Simulation summary

We ran r²SCAN on the O-Si pair ($\mathrm{O_{i}}$–$\mathrm{Si_{C}}$) in 4H-SiC (4H polytype, charge +2, on the C site with 4 Si at 1.88 to 1.90 Å) (remark: such values missed their lab check) and found that its carbon 1s initial-state core-level shift (CLS) in binding energy with respect to the pristine crystal, for the one atom with the lower value among 2 inequivalent types 3.4 Å from the center of the defect is 0.56 eV and its initial-state C 1s core-level shift (CLS, binding-energy scale) from pristine bulk for one atom in the shell 3.4 Å from the defect center, higher in value of the shell's 2 site classes is 1.04 eV.
When an interstitial N atom ($\mathrm{N_{i}}$) in diamond (C) (charge +1) is calculated with r²SCAN (remark: such values missed their lab check), the initial-state chemical shift of the carbon 1s binding energy for one atom 1.3 Å from the centre of the defect, referenced to the perfect lattice is 2.33 eV, the C 1s core-electron binding energy shift ΔCEBE referenced to defect-free bulk (initial-state model, mean of 2 atoms at a distance of 1.4 Å from the defect centre) is 1.77 eV, the ΔE$_{B}$(C 1s) relative to the perfect crystal (initial state, mean of 2 atoms 2.2 Å from the defect centre, 3rd highest value among 3 kinds of site there) is 0.54 eV, the initial-state C 1s BE shift vs. pristine bulk (2-atom average, 2.2 Å from defect center, 2nd highest value of 3 site types there) is 0.68 eV, the carbon 1s initial-state chemical shift in binding energy, referenced to the perfect host and averaged over the 2 atoms in the highest-valued of 3 distinct sets located 2.2 Å from the centre of the defect is 1.02 eV and the C 1s core-electron binding energy shift ΔCEBE referenced to defect-free bulk (initial-state model, mean of 2 atoms at a distance of 2.4 Å from the defect centre) is 0.64 eV.